Calculated properties

r²SCAN+rVV10 shifted to the HSE06 gap gives TbAg3(CN)6·3H2O (space group P63/mcm) (remark: 4f levels left out) an absorption threshold for vertical transitions at α = 1 μm⁻¹ of 3.19 eV, a calculated absorption threshold measured from the band-gap energy of 0.02 eV, an absorption threshold for vertical transitions at α = 10 μm⁻¹ of 3.25 eV, a direct-transition absorption coefficient α(589 nm) of 0.00 per μm and an ideal PCE at 0.5 μm absorber thickness (direct transitions only) of 2.9 %.
r²SCAN shifted to the HSE06 gap gives La8Ga2Ti2O19 (space group Pm) an absorption threshold for vertical transitions at α = 1 μm⁻¹ of 4.24 eV, a calculated absorption threshold measured from the band-gap energy of 0.29 eV, an absorption threshold for vertical transitions at α = 10 μm⁻¹ of 5.21 eV, a direct-transition absorption coefficient α(589 nm) of 0.00 per μm and an ideal PCE at 0.5 μm absorber thickness (direct transitions only) of 0.0 %.
r²SCAN+U shifted to the HSE06 gap predicts that AgMgCrF6 (space group P-31c) has an absorption threshold for vertical transitions at α = 1 μm⁻¹ of 5.03 eV, a calculated absorption threshold measured from the band-gap energy of 0.04 eV, an absorption threshold for vertical transitions at α = 10 μm⁻¹ of 5.13 eV, a direct-transition absorption coefficient α(589 nm) of 0.00 per μm and an ideal PCE at 0.5 μm absorber thickness (direct transitions only) of 0.0 %.
r²SCAN+U+rVV10 shifted to the HSE06 gap predicts that RbSn2VF8 (space group P-1) has an absorption threshold for vertical transitions at α = 1 μm⁻¹ of 3.38 eV, a calculated absorption threshold measured from the band-gap energy of 0.12 eV, an absorption threshold for vertical transitions at α = 10 μm⁻¹ of 5.88 eV, a direct-transition absorption coefficient α(589 nm) of 0.00 per μm and an ideal PCE at 0.5 μm absorber thickness (direct transitions only) of 0.6 %.
r²SCAN+U shifted to the HSE06 gap predicts that beta-calcium chromite has an absorption threshold for vertical transitions at α = 1 μm⁻¹ of 4.69 eV, a calculated absorption threshold measured from the band-gap energy of 0.02 eV, an absorption threshold for vertical transitions at α = 10 μm⁻¹ of 5.03 eV, a direct-transition absorption coefficient α(589 nm) of 0.00 per μm and an ideal PCE at 0.5 μm absorber thickness (direct transitions only) of 0.0 %.
r²SCAN+rVV10 shifted to the HSE06 gap predicts that CaCl2·H2O (space group Pnma) has an absorption threshold for vertical transitions at α = 1 μm⁻¹ of 7.04 eV, a calculated absorption threshold measured from the band-gap energy of 0.29 eV, an absorption threshold for vertical transitions at α = 10 μm⁻¹ of 7.51 eV, a direct-transition absorption coefficient α(589 nm) of 0.00 per μm and an ideal PCE at 0.5 μm absorber thickness (direct transitions only) of 0.0 %.
r²SCAN shifted to the HSE06 gap gives barite-type lead chromate an absorption threshold for vertical transitions at α = 1 μm⁻¹ of 3.09 eV, a calculated absorption threshold measured from the band-gap energy of 0.17 eV, an absorption threshold for vertical transitions at α = 10 μm⁻¹ of 3.37 eV, a direct-transition absorption coefficient α(589 nm) of 0.00 per μm and an ideal PCE at 0.5 μm absorber thickness (direct transitions only) of 3.9 %.
r²SCAN+rVV10 shifted to the HSE06 gap predicts that RbCd3Br7 (space group C2/m) has an absorption threshold for vertical transitions at α = 1 μm⁻¹ of 3.37 eV, a calculated absorption threshold measured from the band-gap energy of 0.29 eV, an absorption threshold for vertical transitions at α = 10 μm⁻¹ of 4.14 eV, a direct-transition absorption coefficient α(589 nm) of 0.00 per μm and an ideal PCE at 0.5 μm absorber thickness (direct transitions only) of 1.9 %.
r²SCAN+U shifted to the HSE06 gap predicts that vanadium fluorophosphate (space group P-1) has an absorption threshold for vertical transitions at α = 1 μm⁻¹ of 2.95 eV, a calculated absorption threshold measured from the band-gap energy of 0.11 eV, an absorption threshold for vertical transitions at α = 10 μm⁻¹ of 3.13 eV, a direct-transition absorption coefficient α(589 nm) of 0.00 per μm and an ideal PCE at 0.5 μm absorber thickness (direct transitions only) of 5.1 %.
r²SCAN shifted to the HSE06 gap gives RbBaAlF6 (space group P-31c) an absorption threshold for vertical transitions at α = 1 μm⁻¹ of 8.82 eV, a calculated absorption threshold measured from the band-gap energy of 0.52 eV, an absorption threshold for vertical transitions at α = 10 μm⁻¹ of 9.93 eV, a direct-transition absorption coefficient α(589 nm) of 0.00 per μm and an ideal PCE at 0.5 μm absorber thickness (direct transitions only) of 0.0 %.
r²SCAN shifted to the HSE06 gap gives MgGaAlO4 (space group Imma) an absorption threshold for vertical transitions at α = 1 μm⁻¹ of 5.35 eV, a calculated absorption threshold measured from the band-gap energy of 0.06 eV, an absorption threshold for vertical transitions at α = 10 μm⁻¹ of 6.14 eV, a direct-transition absorption coefficient α(589 nm) of 0.00 per μm and an ideal PCE at 0.5 μm absorber thickness (direct transitions only) of 0.0 %.
r²SCAN+rVV10 shifted to the HSE06 gap predicts that C6H10FNO4 (space group P-1) has an absorption threshold for vertical transitions at α = 1 μm⁻¹ of 6.21 eV, a calculated absorption threshold measured from the band-gap energy of 0.04 eV, an absorption threshold for vertical transitions at α = 10 μm⁻¹ of 6.29 eV, a direct-transition absorption coefficient α(589 nm) of 0.00 per μm and an ideal PCE at 0.5 μm absorber thickness (direct transitions only) of 0.0 %.
r²SCAN shifted to the HSE06 gap predicts that RbTlPbF4 (space group I4mm) has an absorption threshold for vertical transitions at α = 1 μm⁻¹ of 4.46 eV, a calculated absorption threshold measured from the band-gap energy of 0.04 eV, an absorption threshold for vertical transitions at α = 10 μm⁻¹ of 4.49 eV, a direct-transition absorption coefficient α(589 nm) of 0.00 per μm and an ideal PCE at 0.5 μm absorber thickness (direct transitions only) of 0.0 %.
r²SCAN shifted to the HSE06 gap gives calcium fluorosilicate (space group R-3) an absorption threshold for vertical transitions at α = 1 μm⁻¹ of 10.73 eV, a calculated absorption threshold measured from the band-gap energy of 0.57 eV, an absorption threshold for vertical transitions at α = 10 μm⁻¹ of 11.17 eV, a direct-transition absorption coefficient α(589 nm) of 0.00 per μm and an ideal PCE at 0.5 μm absorber thickness (direct transitions only) of 0.0 %.
r²SCAN shifted to the HSE06 gap gives SrCa3Sn4O12 (space group Pm) an absorption threshold for vertical transitions at α = 1 μm⁻¹ of 4.30 eV, a calculated absorption threshold measured from the band-gap energy of 0.32 eV, an absorption threshold for vertical transitions at α = 10 μm⁻¹ of 4.77 eV, a direct-transition absorption coefficient α(589 nm) of 0.00 per μm and an ideal PCE at 0.5 μm absorber thickness (direct transitions only) of 0.0 %.
r²SCAN+rVV10 shifted to the HSE06 gap gives Ba2ScAlS5 (space group Cmc21) an absorption threshold for vertical transitions at α = 1 μm⁻¹ of 3.45 eV, a calculated absorption threshold measured from the band-gap energy of 0.55 eV, an absorption threshold for vertical transitions at α = 10 μm⁻¹ of 4.06 eV, a direct-transition absorption coefficient α(589 nm) of 0.00 per μm and an ideal PCE at 0.5 μm absorber thickness (direct transitions only) of 1.9 %.